Calculated properties

Compound; Symmetry; Theory; Elastic constant C33 [GPa]; Elastic constant C44 [GPa]; VRH Poisson's ratio
hexagonal platinum disulphide; #186; r²SCAN+rVV10; 33.76; 15.09; 0.251